{"formula": "La5As4Bi", "sg": "R-3m", "case": "neutral Va_La center (site 2 of 3), calculated in a cell of 40 atoms", "xc": "GGA-PBEsol", "N(E) within ~0.4 eV of E_F [states/eV per atom]": 0.377}
{"formula": "MAX-phase GaV2C", "case": "Ir_Ga center, 12.5% Ir-doped", "xc": "LDA", "N(E) within ~0.4 eV of E_F [states/eV per atom]": 0.535}
{"formula": "rhombohedral V2O3 (10-11) surface", "case": "slab thickness = 6.0 Å", "xc": "r²SCAN", "VBM depth below vacuum [eV]": 4.1}
{"formula": "RuCo2Ni3Al6", "sg": "I4mm", "case": "neutral Al vacancy (site 3 of 3), 24-atom cell", "xc": "PBEsol+DMFT", "long-time d-shell moment in the paramagnet (maximum over sites) [μB]": 0.273, "largest instantaneous d-shell magnetic moment [μB]": 1.372}
{"formula": "ordered Cd0.25Hg0.375Zn0.375S", "sg": "P-4", "case": "Bi_Zn center (site 1 of 2), 1-in-6 replacement", "xc": "LDA", "theoretical largest energy gap near the Fermi level [eV]": 0.583, "theoretical electronic gap between occupied and empty levels [eV]": 0.000}
{"formula": "hafnium zirconium vanadium nitride (HfZrVN3)", "sg": "Imm2", "case": "(010)-oriented surface, slab thickness = 4.4 Å", "xc": "r²SCAN", "mean NN distance [Å]": 2.128, "extent of the slab's atomic coordinates along the surface normal [Å]": 2.571, "min. internuclear distance [Å]": 2.079}
{"formula": "intermetallic Pt3Sn (10-10) surface", "sg": "P6_3/mmc", "case": "slab thickness = 9.8 Å", "xc": "GGA-PBEsol", "N(E) within ~0.2 eV of E_F [states/eV per atom]": 0.882}
{"formula": "intermetallic CoAg2Al2", "sg": "I4mm", "xc": "r²SCAN", "atomic volume [Å³/atom]": 15}
{"formula": "MgTaRh2", "sg": "I4/mmm", "case": "(100) surface, 8.4 Å film", "xc": "GGA-PBEsol", "N(E) within ~0.2 eV of E_F [states/eV per atom]": 0.829}
{"formula": "KAs", "sg": "P212121", "case": "(001) surface, 17.3 Å film", "xc": "r2SCAN+D3(BJ)", "surface energy [J m⁻²]": 0.3}
{"formula": "thallium copper selenide (TlCu3Se2)", "case": "slab model of the (100) surface, ca. 14 Å thick, outermost selenium exchanged for sulfur", "xc": "optPBE-vdW", "E_vac − E_CBM [eV]": 3.9}
{"formula": "Sr3AsClBr2", "sg": "P4/mmm", "case": "neutral Cl_Br center, pure-element reservoirs, 28-atom supercell", "xc": "GGA-PBEsol", "energy of formation [eV]": -0.3}